Calculations on C18H11IN2O (space group P-1, No. 2) with r²SCAN+rVV10 yield an atomic volume of 10 Å³/atom.

With r2SCAN, we obtain for PPtSc (space group P-62m, No. 189) an atomic volume of 16 Å³/atom.